Relaxed structures from a DFT study of Si at the Σ13 (431)[-111] symmetric tilt grain boundary in fcc Cu

They can include metastable forms and reference structures, such as a clean host or a free molecule. Learned potentials proposed many of the starting structures, and made any amorphous part.

A periodic cell (Cu203Si), relaxed in r2SCAN with the first 30 atoms held:
204
Lattice="8.2576 5.2632 0 -2.0644 10.5264 0 0 0 24.3957" pbc="T T T"
Cu -0.011 1.46 0
Cu 4.099 2.841 0
Cu 1.796 4.2 0
Cu 4.048 5.269 0
Cu 2.053 6.723 0
Cu -0.03 8.105 0
Cu 6.164 8.105 0
Cu 3.86 9.463 0
Cu -0.081 10.531 0
Cu 6.112 10.532 0
Cu 4.118 11.986 0
Cu 5.925 14.727 0
Cu 0.014 5.767 1.167
Cu 6.208 5.767 1.167
Cu 2.079 11.029 1.167
Cu 2.089 2.034 1.319
Cu 4.154 7.297 1.319
Cu 6.218 12.56 1.319
Cu -0.046 3.351 1.593
Cu 2.018 8.614 1.593
Cu 4.084 13.877 1.593
Cu -0.046 3.351 22.803
Cu 2.018 8.614 22.803
Cu 4.084 13.877 22.803
Cu 2.089 2.034 23.076
Cu 4.154 7.297 23.076
Cu 6.218 12.56 23.076
Cu 0.014 5.767 23.229
Cu 6.208 5.767 23.229
Cu 2.079 11.029 23.229
Cu 4.132 4.706 2.213
Cu 0.002 9.968 2.214
Cu 6.195 9.969 2.213
Cu 0.051 0.901 2.392
Cu 2.116 6.167 2.392
Cu 4.179 11.431 2.393
Cu 0.013 7.603 2.752
Cu 6.205 7.603 2.753
Cu 2.077 12.866 2.752
Cu 2.032 3.761 3.071
Cu 4.096 9.024 3.069
Cu 6.16 14.286 3.073
Cu 0.018 5.154 3.513
Cu 6.211 5.152 3.515
Cu 2.082 10.416 3.514
Cu 2.084 1.341 3.803
Cu 4.149 6.604 3.803
Cu 6.213 11.868 3.804
Cu 0.001 2.734 4.133
Cu 2.066 7.997 4.136
Cu 4.129 13.261 4.138
Cu 4.118 4.14 4.564
Cu -0.011 9.402 4.567
Cu 6.182 9.402 4.564
Cu 0.014 0.31 4.864
Cu 2.079 5.574 4.863
Cu 4.143 10.837 4.864
Cu 0.012 6.99 5.212
Cu 6.206 6.988 5.216
Cu 2.076 12.252 5.212
Cu 2.057 3.14 5.565
Cu 4.121 8.405 5.566
Cu 6.185 13.666 5.571
Cu 0 4.547 5.932
Cu 6.193 4.548 5.938
Cu 2.064 9.809 5.935
Cu 4.135 5.987 6.26
Cu 0.004 11.248 6.263
Cu 6.197 11.248 6.263
Cu 0.011 2.13 6.62
Cu 2.074 7.394 6.625
Cu 4.139 12.656 6.629
Cu 4.121 3.542 6.981
Cu -0.009 8.804 6.989
Cu 6.185 8.804 6.981
Cu 2.056 4.959 7.329
Cu 4.12 10.223 7.334
Cu 6.186 15.485 7.332
Cu 0.014 6.39 7.633
Cu 2.08 11.653 7.633
Cu 6.212 6.387 7.651
Cu 4.127 7.801 8.047
Cu 2.067 2.536 8.052
Cu 6.194 13.056 8.06
Cu -0.013 3.928 8.388
Cu 2.048 9.195 8.397
Cu 4.113 14.46 8.399
Cu 4.121 5.379 8.678
Cu -0.008 10.644 8.685
Cu 6.179 10.638 8.685
Cu 0.042 1.511 9.113
Cu 2.093 6.769 9.115
Cu 4.166 12.038 9.13
Cu 4.112 2.926 9.435
Cu -0.011 8.185 9.447
Cu 6.182 8.191 9.43
Cu 2.024 4.366 9.802
Cu 4.079 9.633 9.806
Cu 6.166 14.879 9.788
Cu 0.002 5.816 9.987
Cu 6.217 5.837 10.041
Cu 2.069 11.098 9.998
Cu 2.099 1.918 10.603
Cu 4.15 7.191 10.555
Cu 6.242 12.424 10.607
Cu -0.029 3.242 10.872
Cu 2.034 8.497 10.871
Cu 4.101 13.763 10.876
Cu 4.122 4.768 11.029
Cu -0.009 10.029 11.034
Cu 6.176 9.998 11.035
Cu 0.222 1.046 12.153
Cu 2.066 3.814 12.196
Si 6.256 5.2 12.203
Cu 0.057 5.265 12.207
Cu 2.322 6.329 12.161
Cu 6.206 7.605 12.191
Cu 0.018 7.691 12.186
Cu 4.139 9.04 12.196
Cu 2.156 10.504 12.208
Cu 4.394 11.576 12.162
Cu 2.07 12.928 12.186
Cu 6.191 14.332 12.199
Cu 4.112 4.757 13.364
Cu -0.02 10.017 13.365
Cu 6.165 9.989 13.364
Cu -0.036 3.224 13.515
Cu 2.024 8.477 13.515
Cu 4.094 13.748 13.512
Cu 2.087 1.905 13.773
Cu 4.136 7.178 13.825
Cu 6.23 12.412 13.773
Cu -0.017 5.807 14.421
Cu 6.199 5.829 14.363
Cu 2.049 11.089 14.412
Cu 2.01 4.356 14.59
Cu 4.063 9.623 14.586
Cu 6.152 14.866 14.61
Cu -0.022 8.175 14.948
Cu 4.101 2.918 14.956
Cu 6.171 8.183 14.965
Cu 0.031 1.501 15.28
Cu 2.082 6.759 15.28
Cu 4.153 12.029 15.264
Cu 4.107 5.371 15.714
Cu -0.023 10.635 15.712
Cu 6.162 10.63 15.711
Cu -0.025 3.917 16.006
Cu 2.035 9.184 15.999
Cu 4.1 14.45 15.996
Cu 2.057 2.526 16.337
Cu 4.117 7.792 16.342
Cu 6.182 13.046 16.334
Cu 6.201 6.379 16.745
Cu 0.002 6.381 16.767
Cu 2.068 11.646 16.766
Cu 2.045 4.949 17.066
Cu 4.106 10.215 17.06
Cu 6.174 15.476 17.064
Cu 4.111 3.536 17.414
Cu -0.02 8.797 17.41
Cu 6.174 8.798 17.415
Cu 0.003 2.122 17.773
Cu 2.065 7.386 17.77
Cu 4.131 12.649 17.766
Cu 4.127 5.98 18.133
Cu -0.005 11.241 18.134
Cu 6.188 11.241 18.133
Cu -0.009 4.538 18.463
Cu 6.186 4.541 18.458
Cu 2.053 9.802 18.461
Cu 2.05 3.133 18.829
Cu 4.113 8.399 18.828
Cu 6.178 13.659 18.825
Cu 0.005 6.983 19.183
Cu 6.2 6.982 19.177
Cu 2.071 12.246 19.184
Cu 0.008 0.305 19.531
Cu 2.073 5.568 19.532
Cu 4.136 10.832 19.531
Cu 4.114 4.136 19.832
Cu -0.017 9.398 19.831
Cu 6.176 9.398 19.833
Cu -0.003 2.728 20.262
Cu 2.061 7.991 20.261
Cu 4.127 13.255 20.26
Cu 2.08 1.335 20.593
Cu 4.144 6.599 20.592
Cu 6.209 11.861 20.592
Cu 0.014 5.147 20.883
Cu 6.208 5.149 20.88
Cu 2.078 10.411 20.882
Cu 2.029 3.756 21.323
Cu 4.092 9.021 21.324
Cu 6.157 14.283 21.323
Cu 0.01 7.599 21.642
Cu 6.203 7.599 21.64
Cu 2.075 12.862 21.642
Cu 0.048 0.9 22.004
Cu 2.114 6.161 22.006
Cu 4.178 11.426 22.004
Cu 4.128 4.7 22.184
Cu -0.001 9.963 22.184
Cu 6.193 9.963 22.184

A periodic cell (Cu203Si), relaxed in r2SCAN with the first 30 atoms held:
204
Lattice="8.2576 5.2632 0 -2.0644 10.5264 0 0 0 24.3957" pbc="T T T"
Cu -0.011 1.46 0
Cu 4.099 2.841 0
Cu 1.796 4.2 0
Cu 4.048 5.269 0
Cu 2.053 6.723 0
Cu -0.03 8.105 0
Cu 6.164 8.105 0
Cu 3.86 9.463 0
Cu -0.081 10.531 0
Cu 6.112 10.532 0
Cu 4.118 11.986 0
Cu 5.925 14.727 0
Cu 0.014 5.767 1.167
Cu 6.208 5.767 1.167
Cu 2.079 11.029 1.167
Cu 2.089 2.034 1.319
Cu 4.154 7.297 1.319
Cu 6.218 12.56 1.319
Cu -0.046 3.351 1.593
Cu 2.018 8.614 1.593
Cu 4.084 13.877 1.593
Cu -0.046 3.351 22.803
Cu 2.018 8.614 22.803
Cu 4.084 13.877 22.803
Cu 2.089 2.034 23.076
Cu 4.154 7.297 23.076
Cu 6.218 12.56 23.076
Cu 0.014 5.767 23.229
Cu 6.208 5.767 23.229
Cu 2.079 11.029 23.229
Cu 4.131 4.704 2.212
Cu 0.002 9.97 2.214
Cu 6.197 9.97 2.214
Cu 0.05 0.904 2.393
Cu 2.115 6.165 2.394
Cu 4.18 11.431 2.393
Cu 0.012 7.603 2.753
Cu 6.205 7.604 2.752
Cu 2.077 12.866 2.753
Cu 2.031 3.76 3.072
Cu 4.096 9.025 3.07
Cu 6.159 14.287 3.07
Cu 0.019 5.154 3.516
Cu 6.21 5.154 3.515
Cu 2.083 10.416 3.515
Cu 2.083 1.342 3.805
Cu 4.147 6.604 3.802
Cu 6.214 11.869 3.805
Cu 0.001 2.735 4.137
Cu 2.065 7.997 4.136
Cu 4.13 13.262 4.137
Cu 4.117 4.14 4.565
Cu -0.011 9.404 4.566
Cu 6.183 9.404 4.566
Cu 0.013 0.311 4.865
Cu 2.077 5.573 4.869
Cu 4.144 10.838 4.865
Cu 0.013 6.992 5.214
Cu 6.205 6.991 5.212
Cu 2.076 12.254 5.212
Cu 2.056 3.141 5.572
Cu 4.121 8.404 5.567
Cu 6.186 13.667 5.571
Cu -0.001 4.548 5.937
Cu 6.193 4.549 5.937
Cu 2.064 9.81 5.935
Cu 4.133 5.986 6.261
Cu 6.198 11.25 6.264
Cu 0.004 11.25 6.265
Cu 0.01 2.131 6.628
Cu 2.076 7.393 6.627
Cu 4.139 12.658 6.628
Cu 4.12 3.543 6.982
Cu -0.007 8.809 6.988
Cu 6.184 8.806 6.984
Cu 2.054 4.956 7.345
Cu 4.12 10.222 7.331
Cu 6.186 15.487 7.335
Cu 0.015 6.393 7.634
Cu 6.21 6.393 7.635
Cu 2.079 11.652 7.632
Cu 2.064 2.538 8.066
Cu 4.132 7.8 8.056
Cu 6.196 13.062 8.059
Cu -0.017 3.931 8.397
Cu 2.051 9.192 8.395
Cu 4.118 14.459 8.395
Cu 4.118 5.38 8.681
Cu 6.178 10.639 8.684
Cu -0.009 10.652 8.691
Cu 0.041 1.507 9.129
Cu 2.1 6.771 9.122
Cu 4.166 12.031 9.12
Cu 4.128 2.923 9.423
Cu -0.009 8.197 9.44
Cu 6.188 8.191 9.444
Cu 2.006 4.372 9.834
Cu 4.084 9.626 9.806
Cu 6.15 14.892 9.809
Cu -0.011 5.842 9.992
Cu 6.201 5.826 9.995
Cu 2.071 11.088 9.992
Cu 2.124 1.931 10.645
Cu 4.177 7.178 10.589
Cu 6.234 12.441 10.591
Cu -0.024 3.226 10.879
Cu 2.037 8.491 10.879
Cu 4.104 13.755 10.871
Cu 4.117 4.754 11.025
Cu -0.012 10.027 11.032
Cu 6.185 10.024 11.035
Cu 0.23 1.018 12.143
Si 2.081 3.807 12.195
Cu 0.112 5.239 12.208
Cu 6.25 5.239 12.208
Cu 2.344 6.3 12.159
Cu 0.019 7.673 12.184
Cu 6.211 7.674 12.182
Cu 4.13 9.06 12.196
Cu 2.137 10.52 12.208
Cu 4.388 11.582 12.159
Cu 2.086 12.95 12.186
Cu 6.199 14.311 12.198
Cu 4.101 4.743 13.369
Cu -0.028 10.017 13.364
Cu 6.173 10.01 13.362
Cu -0.036 3.201 13.503
Cu 2.027 8.472 13.507
Cu 4.094 13.735 13.515
Cu 2.111 1.918 13.729
Cu 4.165 7.166 13.787
Cu 6.22 12.426 13.787
Cu -0.032 5.832 14.418
Cu 6.179 5.815 14.416
Cu 2.048 11.079 14.419
Cu 1.986 4.357 14.556
Cu 4.065 9.615 14.586
Cu 6.131 14.879 14.586
Cu 6.175 8.18 14.949
Cu 4.115 2.914 14.971
Cu -0.022 8.187 14.95
Cu 0.028 1.496 15.264
Cu 2.086 6.76 15.271
Cu 4.152 12.021 15.274
Cu 4.099 5.369 15.713
Cu -0.029 10.641 15.704
Cu 6.16 10.628 15.713
Cu -0.031 3.919 15.995
Cu 2.035 9.179 16
Cu 4.103 14.446 16.002
Cu 2.052 2.528 16.324
Cu 4.12 7.789 16.332
Cu 6.184 13.051 16.332
Cu 0.003 6.385 16.764
Cu 6.198 6.384 16.764
Cu 2.064 11.644 16.769
Cu 2.041 4.946 17.048
Cu 4.104 10.211 17.063
Cu 6.172 15.477 17.06
Cu 4.108 3.535 17.414
Cu -0.021 8.802 17.407
Cu 6.173 8.797 17.411
Cu 0.002 2.123 17.766
Cu 2.067 7.385 17.766
Cu 4.13 12.65 17.768
Cu 4.123 5.978 18.133
Cu -0.007 11.242 18.13
Cu 6.188 11.241 18.131
Cu -0.011 4.54 18.458
Cu 6.182 4.54 18.46
Cu 2.053 9.801 18.462
Cu 2.049 3.134 18.823
Cu 4.112 8.396 18.826
Cu 6.176 13.66 18.824
Cu 0.005 6.986 19.18
Cu 6.199 6.984 19.183
Cu 2.07 12.247 19.185
Cu 0.006 0.305 19.53
Cu 2.071 5.567 19.525
Cu 4.136 10.832 19.53
Cu 4.111 4.135 19.832
Cu -0.019 9.399 19.831
Cu 6.176 9.398 19.831
Cu -0.003 2.73 20.259
Cu 2.06 7.991 20.258
Cu 4.125 13.256 20.26
Cu 2.08 1.336 20.591
Cu 4.143 6.599 20.591
Cu 6.208 11.862 20.591
Cu 0.013 5.15 20.88
Cu 6.207 5.149 20.881
Cu 2.078 10.41 20.882
Cu 2.028 3.757 21.323
Cu 4.092 9.019 21.322
Cu 6.156 14.284 21.324
Cu 0.009 7.6 21.64
Cu 6.203 7.599 21.641
Cu 2.074 12.862 21.643
Cu 0.049 0.9 22.003
Cu 2.113 6.164 22.001
Cu 4.178 11.425 22.004
Cu 4.128 4.702 22.183
Cu -0.001 9.965 22.183
Cu 6.192 9.963 22.183

A periodic cell (Cu203Si), relaxed in r2SCAN with the first 30 atoms held:
204
Lattice="8.2576 5.2632 0 -2.0644 10.5264 0 0 0 24.3957" pbc="T T T"
Cu -0.011 1.46 0
Cu 4.099 2.841 0
Cu 1.796 4.2 0
Cu 4.048 5.269 0
Cu 2.053 6.723 0
Cu -0.03 8.105 0
Cu 6.164 8.105 0
Cu 3.86 9.463 0
Cu -0.081 10.531 0
Cu 6.112 10.532 0
Cu 4.118 11.986 0
Cu 5.925 14.727 0
Cu 0.014 5.767 1.167
Cu 6.208 5.767 1.167
Cu 2.079 11.029 1.167
Cu 2.089 2.034 1.319
Cu 4.154 7.297 1.319
Cu 6.218 12.56 1.319
Cu -0.046 3.351 1.593
Cu 2.018 8.614 1.593
Cu 4.084 13.877 1.593
Cu -0.046 3.351 22.803
Cu 2.018 8.614 22.803
Cu 4.084 13.877 22.803
Cu 2.089 2.034 23.076
Cu 4.154 7.297 23.076
Cu 6.218 12.56 23.076
Cu 0.014 5.767 23.229
Cu 6.208 5.767 23.229
Cu 2.079 11.029 23.229
Cu 4.128 4.702 2.212
Cu -0.001 9.965 2.212
Cu 6.193 9.966 2.212
Cu 0.048 0.9 2.392
Cu 2.114 6.165 2.392
Cu 4.178 11.428 2.393
Cu 0.011 7.6 2.753
Cu 6.202 7.601 2.751
Cu 2.074 12.864 2.753
Cu 2.028 3.758 3.07
Cu 4.092 9.02 3.071
Cu 6.157 14.283 3.074
Cu 0.014 5.149 3.513
Cu 6.207 5.149 3.514
Cu 2.078 10.413 3.514
Cu 2.08 1.337 3.803
Cu 4.144 6.599 3.807
Cu 6.209 11.863 3.805
Cu -0.004 2.73 4.133
Cu 2.062 7.995 4.137
Cu 4.125 13.256 4.137
Cu 4.111 4.135 4.565
Cu -0.017 9.398 4.566
Cu 6.176 9.398 4.565
Cu 0.008 0.305 4.865
Cu 2.072 5.569 4.863
Cu 4.138 10.83 4.864
Cu 0.006 6.985 5.212
Cu 6.199 6.985 5.209
Cu 2.071 12.249 5.214
Cu 2.049 3.134 5.566
Cu 4.116 8.397 5.571
Cu 6.178 13.66 5.572
Cu -0.009 4.54 5.933
Cu 6.185 4.539 5.933
Cu 2.057 9.807 5.936
Cu 4.124 5.975 6.273
Cu -0.002 11.242 6.263
Cu 6.191 11.24 6.263
Cu 0.004 2.124 6.623
Cu 2.068 7.388 6.622
Cu 4.134 12.643 6.627
Cu 4.111 3.535 6.99
Cu -0.017 8.799 6.986
Cu 6.178 8.798 6.986
Cu 2.044 4.951 7.33
Cu 4.11 10.213 7.334
Cu 6.177 15.478 7.333
Cu 0.004 6.383 7.629
Cu 6.198 6.383 7.626
Cu 2.072 11.657 7.639
Cu 2.055 2.526 8.058
Cu 4.122 7.785 8.059
Cu 6.19 13.047 8.064
Cu -0.023 3.92 8.395
Cu 2.04 9.188 8.39
Cu 4.115 14.433 8.379
Cu 4.098 5.367 8.709
Cu -0.021 10.635 8.685
Cu 6.165 10.63 8.684
Cu 0.022 1.5 9.118
Cu 2.075 6.78 9.105
Cu 4.155 12.02 9.135
Cu -0.019 8.184 9.445
Cu 6.17 8.178 9.448
Cu 4.099 2.928 9.474
Cu 2.012 4.368 9.81
Cu 4.069 9.597 9.802
Cu 6.142 14.883 9.804
Cu -0.017 5.818 9.98
Cu 6.192 5.809 9.973
Cu 2.056 11.079 9.984
Cu 2.078 1.886 10.606
Cu 4.169 7.131 10.632
Cu 6.227 12.439 10.612
Cu -0.035 3.228 10.875
Cu 2.035 8.488 10.878
Cu 4.092 13.76 10.882
Si 4.101 4.737 11.027
Cu -0.017 10.011 11.036
Cu 6.157 10.02 11.03
Cu 0.245 1.063 12.218
Cu 2.064 3.8 12.191
Cu 0.056 5.258 12.193
Cu 6.238 5.266 12.194
Cu 2.319 6.321 12.213
Cu 0.026 7.684 12.2
Cu 6.23 7.703 12.222
Cu 4.132 9.062 12.196
Cu 2.14 10.524 12.198
Cu 4.392 11.591 12.214
Cu 2.092 12.948 12.206
Cu 6.195 14.338 12.199
Cu 4.098 4.768 13.335
Cu -0.016 10.024 13.368
Cu 6.169 10.029 13.368
Cu -0.019 3.24 13.526
Cu 2.038 8.493 13.515
Cu 4.112 13.764 13.535
Cu 2.108 1.914 13.792
Cu 4.177 7.187 13.809
Cu 6.242 12.444 13.791
Cu 0.003 5.825 14.407
Cu 6.203 5.83 14.413
Cu 2.064 11.096 14.408
Cu 2.015 4.361 14.594
Cu 4.076 9.63 14.591
Cu 6.149 14.894 14.594
Cu 4.115 2.934 14.948
Cu -0.011 8.19 14.955
Cu 6.186 8.195 14.956
Cu 0.039 1.511 15.275
Cu 2.101 6.769 15.267
Cu 4.163 12.035 15.274
Cu 4.117 5.377 15.699
Cu -0.015 10.642 15.715
Cu 6.178 10.644 15.713
Cu -0.017 3.931 16.007
Cu 2.045 9.193 15.999
Cu 4.112 14.457 16.005
Cu 2.066 2.535 16.342
Cu 4.129 7.799 16.338
Cu 6.193 13.064 16.336
Cu 0.014 6.391 16.762
Cu 6.207 6.394 16.766
Cu 2.077 11.656 16.762
Cu 2.055 4.959 17.062
Cu 4.117 10.222 17.064
Cu 6.18 15.486 17.064
Cu 4.12 3.544 17.41
Cu -0.012 8.806 17.413
Cu 6.182 8.807 17.413
Cu 0.01 2.131 17.772
Cu 2.075 7.394 17.765
Cu 4.139 12.656 17.769
Cu 4.133 5.985 18.129
Cu 0.003 11.249 18.135
Cu 6.197 11.25 18.132
Cu -0.001 4.547 18.462
Cu 6.191 4.548 18.461
Cu 2.062 9.81 18.459
Cu 2.057 3.141 18.829
Cu 4.12 8.403 18.828
Cu 6.184 13.667 18.829
Cu 0.012 6.99 19.182
Cu 6.205 6.991 19.185
Cu 2.077 12.253 19.182
Cu 0.013 0.311 19.533
Cu 2.079 5.574 19.531
Cu 4.143 10.836 19.532
Cu 4.119 4.14 19.83
Cu -0.012 9.403 19.832
Cu 6.182 9.404 19.831
Cu 0.002 2.734 20.26
Cu 2.065 7.997 20.258
Cu 4.13 13.259 20.261
Cu 2.084 1.341 20.593
Cu 4.149 6.603 20.59
Cu 6.213 11.866 20.592
Cu 0.019 5.153 20.882
Cu 6.211 5.153 20.881
Cu 2.083 10.416 20.88
Cu 2.031 3.761 21.327
Cu 4.095 9.023 21.325
Cu 6.16 14.287 21.327
Cu 0.012 7.602 21.642
Cu 6.205 7.603 21.643
Cu 2.077 12.866 21.643
Cu 0.051 0.903 22.004
Cu 2.115 6.167 22.004
Cu 4.18 11.429 22.004
Cu 4.131 4.705 22.182
Cu 0.003 9.968 22.183
Cu 6.195 9.967 22.183

A periodic cell (Cu203Si), relaxed in r2SCAN with the first 30 atoms held:
204
Lattice="8.2576 5.2632 0 -2.0644 10.5264 0 0 0 24.3957" pbc="T T T"
Cu -0.011 1.46 0
Cu 4.099 2.841 0
Cu 1.796 4.2 0
Cu 4.048 5.269 0
Cu 2.053 6.723 0
Cu -0.03 8.105 0
Cu 6.164 8.105 0
Cu 3.86 9.463 0
Cu -0.081 10.531 0
Cu 6.112 10.532 0
Cu 4.118 11.986 0
Cu 5.925 14.727 0
Cu 0.014 5.767 1.167
Cu 6.208 5.767 1.167
Cu 2.079 11.029 1.167
Cu 2.089 2.034 1.319
Cu 4.154 7.297 1.319
Cu 6.218 12.56 1.319
Cu -0.046 3.351 1.593
Cu 2.018 8.614 1.593
Cu 4.084 13.877 1.593
Cu -0.046 3.351 22.803
Cu 2.018 8.614 22.803
Cu 4.084 13.877 22.803
Cu 2.089 2.034 23.076
Cu 4.154 7.297 23.076
Cu 6.218 12.56 23.076
Cu 0.014 5.767 23.229
Cu 6.208 5.767 23.229
Cu 2.079 11.029 23.229
Cu 4.124 4.697 2.211
Cu -0.006 9.957 2.208
Cu 6.187 9.959 2.212
Cu 0.046 0.897 2.391
Cu 2.111 6.16 2.392
Cu 4.174 11.423 2.393
Cu 0.006 7.594 2.753
Cu 6.2 7.596 2.756
Cu 2.07 12.859 2.755
Cu 2.023 3.752 3.075
Cu 4.087 9.014 3.079
Cu 6.151 14.279 3.073
Cu 0.006 5.141 3.514
Cu 6.2 5.144 3.514
Cu 2.069 10.404 3.512
Cu 2.072 1.329 3.8
Cu 4.138 6.592 3.806
Cu 6.201 11.856 3.805
Cu -0.01 2.721 4.138
Cu 2.053 7.984 4.138
Cu 4.119 13.251 4.134
Cu 4.103 4.129 4.565
Cu -0.03 9.387 4.56
Cu 6.166 9.391 4.569
Cu -0.004 0.296 4.864
Cu 2.063 5.56 4.867
Cu 4.125 10.824 4.868
Cu -0.004 6.974 5.212
Cu 6.19 6.977 5.215
Cu 2.061 12.239 5.214
Cu 2.04 3.123 5.569
Cu 4.104 8.384 5.577
Cu 6.167 13.651 5.571
Cu -0.021 4.527 5.935
Cu 6.171 4.533 5.936
Cu 2.041 9.789 5.932
Cu 4.113 5.968 6.268
Cu -0.019 11.229 6.256
Cu 6.177 11.232 6.267
Cu -0.01 2.109 6.631
Cu 2.055 7.376 6.632
Cu 4.12 12.642 6.623
Cu 4.097 3.525 6.988
Cu -0.041 8.782 6.983
Cu 6.163 8.785 6.993
Cu 2.029 4.939 7.332
Cu 4.105 10.194 7.329
Cu 6.151 15.465 7.336
Cu -0.013 6.369 7.628
Cu 6.179 6.376 7.635
Cu 2.057 11.636 7.626
Cu 2.03 2.524 8.056
Cu 4.104 7.777 8.079
Cu 6.154 13.036 8.07
Cu -0.049 3.906 8.397
Cu 2.01 9.166 8.401
Cu 4.08 14.428 8.403
Cu 4.082 5.348 8.689
Cu -0.057 10.622 8.674
Cu 6.137 10.626 8.696
Cu -0.001 1.492 9.133
Cu 2.072 6.743 9.121
Cu 4.11 12.009 9.147
Cu -0.052 8.149 9.443
Cu 4.095 2.886 9.473
Cu 6.143 8.183 9.463
Cu 1.992 4.336 9.805
Cu 4.006 9.627 9.839
Cu 6.113 14.872 9.81
Si 1.975 11.059 9.913
Cu -0.033 5.796 9.975
Cu 6.151 5.809 9.975
Cu 2.105 1.884 10.639
Cu 4.146 7.157 10.632
Cu 6.206 12.42 10.631
Cu -0.035 3.211 10.886
Cu 2.012 8.42 10.909
Cu 4.099 13.746 10.911
Cu 4.091 4.743 11.039
Cu -0.031 9.988 11.02
Cu 6.15 10.014 11.042
Cu 2.167 10.541 12.089
Cu 0.266 1.061 12.25
Cu 2.071 3.804 12.2
Cu 0.077 5.254 12.186
Cu 6.268 5.267 12.188
Cu 0.022 7.681 12.241
Cu 6.225 7.687 12.215
Cu 4.152 9.06 12.221
Cu 6.208 14.333 12.207
Cu 2.321 6.323 12.332
Cu 2.102 12.971 12.283
Cu 4.413 11.593 12.375
Cu 4.13 4.782 13.374
Cu 0.012 10.039 13.355
Cu 6.209 10.034 13.379
Cu -0.015 3.238 13.528
Cu 2.056 8.546 13.523
Cu 4.129 13.798 13.547
Cu 2.114 1.925 13.813
Cu 4.195 7.192 13.821
Cu 6.27 12.462 13.83
Cu 2.107 11.102 14.344
Cu 0.03 5.844 14.4
Cu 6.221 5.84 14.406
Cu 2.032 4.38 14.59
Cu 4.11 9.643 14.601
Cu 6.175 14.913 14.598
Cu 4.132 2.937 14.956
Cu 0.014 8.21 14.962
Cu 6.202 8.202 14.967
Cu 0.053 1.521 15.286
Cu 2.12 6.791 15.264
Cu 4.183 12.046 15.271
Cu 4.133 5.39 15.72
Cu 0.017 10.659 15.704
Cu 6.201 10.656 15.723
Cu 0 3.945 16.005
Cu 2.071 9.216 15.996
Cu 4.13 14.47 16.011
Cu 2.08 2.55 16.341
Cu 4.145 7.811 16.345
Cu 6.21 13.077 16.346
Cu 2.098 11.662 16.74
Cu 0.03 6.404 16.761
Cu 6.222 6.4 16.766
Cu 2.069 4.973 17.063
Cu 4.137 10.234 17.069
Cu 6.203 15.498 17.067
Cu 4.133 3.549 17.413
Cu 0.008 8.82 17.412
Cu 6.198 8.815 17.418
Cu 0.023 2.141 17.773
Cu 2.089 7.405 17.766
Cu 4.152 12.663 17.769
Cu 4.146 5.994 18.137
Cu 0.021 11.26 18.129
Cu 6.212 11.259 18.14
Cu 0.011 4.558 18.462
Cu 6.206 4.554 18.463
Cu 2.078 9.821 18.456
Cu 2.066 3.151 18.829
Cu 4.131 8.411 18.831
Cu 6.197 13.675 18.83
Cu 0.025 6.999 19.183
Cu 6.217 6.996 19.186
Cu 2.088 12.258 19.177
Cu 0.026 0.318 19.533
Cu 2.088 5.583 19.532
Cu 4.153 10.843 19.535
Cu 4.127 4.146 19.831
Cu 0 9.412 19.829
Cu 6.192 9.409 19.834
Cu 0.009 2.741 20.262
Cu 2.074 8.004 20.26
Cu 4.138 13.265 20.26
Cu 2.092 1.347 20.589
Cu 4.155 6.608 20.593
Cu 6.221 11.873 20.593
Cu 0.026 5.159 20.881
Cu 6.219 5.157 20.882
Cu 2.09 10.422 20.879
Cu 2.036 3.766 21.328
Cu 4.101 9.028 21.329
Cu 6.165 14.291 21.327
Cu 0.016 7.607 21.643
Cu 6.209 7.606 21.644
Cu 2.081 12.869 21.642
Cu 0.054 0.906 22.003
Cu 2.119 6.171 22.004
Cu 4.182 11.434 22.004
Cu 4.136 4.709 22.181
Cu 0.007 9.975 22.18
Cu 6.2 9.973 22.182
